- Ti$_2$Ge(102) surface (Pnma): r²SCAN E$_{surf}$ 2.0 J m⁻²
- CoAl4 (Imma), (100) surface, no spin: r²SCAN E$_{surf}$ 1.4 J m⁻²
- Mg$_8$Hg$_8$Zn$_{16}$SeS$_{31}$(11$\bar{1}$) surface (Cm): r²SCAN E$_{surf}$ 0.5 J m⁻²
- CsAgZrTe$_3$(10$\bar{1}$) surface (P2$_1$/m): r²SCAN+rVV10 E$_{surf}$ 0.3 J m⁻²